Calculated properties

Task: estimate the the Wannier-Mott model (on r²SCAN's masses and permittivity) result for CuAuAl2Te4 in I-42m.
Answer: Wannier-Mott exciton binding energy 0.012 eV and Wannier-Mott exciton radius 66.3 Å

Q: What does HSE06+D3 give for Ba11Sb3Te5F21 in #156?
A: The theoretical smallest direct band-gap energy Eg,dir is 0.94 eV, the volumetric mass density is 5.48 g/cm³ and the ΔE vs. competing phases is 37 meV atom⁻¹.

Q: What does DFT (r2SCAN) give for thallium(I) arsenate (Tl3AsO4) in #173?
A: The volumetric mass density is 7.26 g/cm³, the ΔE vs. competing phases is -91 meV atom⁻¹ and the cohesion energy is 3.75 eV per atom.

Q: What does r²SCAN+rVV10 give for Zn(NH3)CN2 in #19?
A: The mean refractive index change per unit pressure is 22.56 10⁻³ per GPa, the maximum stress-optic constant C is 40.4 per TPa, the highest AO figure of merit for longitudinal acoustic waves is 16.07 10⁻¹⁵ s³/kg and the Brillouin figure (n⁷p²/ρv)_max is 383.1 10⁻⁹ m² s/kg.

Task: estimate the DFT (r2SCAN) result for Na4C2N4H2(CN2) in C2.
Answer: ε∞ 2.61, lowest optic-mode frequency ω_opt,min -66 cm^-1 and highest optical phonon frequency for q → 0 including the nonanalytic term 3338 cm^-1

Q: What does DFT (r2SCAN) give for SrCd2Ga2 in I4/mmm?
A: The average volume per atom is 23.4 Å³/atom.

Q: What does DFT (r2SCAN) give for platinum selenide (PtSe) in #131?
A: The average volume per atom is 21.6 Å³/atom.

Q: What does r²SCAN, from the optical spectrum give for lead yttrium thorium oxide (PbY2Th2O6) in #139?
A: The intraband plasma energy ħω_p is 3.62 eV.

Q: What does DFT (r2SCAN) give for lead tantalum vanadium oxide (PbTa2V2O11) in #8?
A: The average volume per atom is 15.0 Å³/atom.

Q: What does vdW-DF-cx give for CuBO2 in #166?
A: The volumetric mass density is 5.83 g/cm³.

Task: estimate the DFT (r2SCAN) result for LaNiAsH in #156.
Answer: net magnetization 0.00 μB/atom

Q: What does DFT (r2SCAN) give for europium rhodium boride (Eu3Rh8B6) in #69?
A: The volumetric mass density is 9.58 g/cm³, the ΔE vs. competing phases is -3 meV atom⁻¹, the cohesion energy is 5.83 eV per atom and the total density of states (TDOS) at EF is 0.53 per eV per atom.